r2SCAN meta-GGA predicts that Sr₂Rh₄GaAs₃ [P4̄m2] has an imaginary part of the dielectric constant due to interband transitions at 0.5 eV of 71, an imaginary part of the dielectric constant due to interband transitions at 0.75 eV of 46, an imaginary part of the dielectric constant due to interband transitions at 1 eV of 35, an imaginary part of the dielectric constant due to interband transitions at 1.25 eV of 26, an imaginary part of the dielectric constant due to interband transitions at 1.5 eV of 23 and an imaginary part of the dielectric constant due to interband transitions at 2 eV of 13.